First-principles data

Compound & Case & Theory & Remark & Result \\
\hline
Si(110), with one H on each top Si atom & etch step (*Si)(*SiH)2Si• + FNO(g) → (*Si)(*SiH)2SiF + NO(g) (the dangling bond taking F from FNO), 1.25 nm² cell & r²SCAN+rVV10 & other bonds change too & change in the cell's outward dipole (at the transition state, from the surface before the step) -0.21 e Å; Hirshfeld charge of the reacting Si atom (at the transition state) 0.13 e; Hirshfeld charge of the reacting F atom (at the transition state) -0.21 e; Hirshfeld charge of the reacting N atom (at the transition state) 0.08 e \\
a-SiO$_{2}$ with F at an areal density of 4.1 × 10¹⁴ cm⁻² & etch step (*O)2SiF2 + CF4(g) → (*O)SiF3 + *OCF3 (CF4 breaking the Si-O back bond; once the site has reacted with 1 HF), Si site, starting coordination 2 F (1.56, 1.57 Å) + 2 O (1.60, 1.60 Å), rupture of the 1.60 Å bond, lateral cell area 1.45 nm² & r²SCAN+rVV10 & one patch of a glass that a learned potential made; one site of one small amorphous model; the surface is metastable, as it has a lower form & change in the cell's outward dipole (at the transition state, from the surface before the step) 1.16 e Å; change in the cell's outward dipole (with the products adsorbed, from the surface before the step) 0.04 e Å \\